- ZnF2(110) with one added ZnF2 unit, ligand transfer F* + SiCl4 → Cl* + SiFCl3, which hands Cl to the added Zn atom (originally bonded to 5 F), periodic surface cell, 1.65 nm² in area: r²SCAN+rVV10 Cl-Zn distance at the transition state (a bond that the reaction forms) 2.42 Å, Si-F distance at the transition state (a bond that the reaction forms) 2.31 Å, Si-Cl distance at the transition state (a bond that the reaction breaks) 2.13 Å, F-Zn distance at the transition state (a bond that the reaction breaks, shorter of two) 1.95 Å, F-Zn distance at the transition state (a bond that the reaction breaks, longer of two) 2.01 Å, lower bound on the transition state's imaginary frequency 80 cm-1